Simulation summary

Calculations on the vanadium–platinum neutral-atom pair in isolation (collision: head-on, energy: CM frame, electronic state: lowest found) with scalar-relativistic LDA (remark: not checked against measurements; lacks spin-orbit coupling, which matters here) yield a r_min at 1 eV of 1.583 angstrom, a r_min at 3 eV of 1.540 angstrom, a r_min at 10 eV of 1.436 angstrom, a r_min at 30 eV of 1.281 angstrom and a r_min at 100 eV of 1.064 angstrom.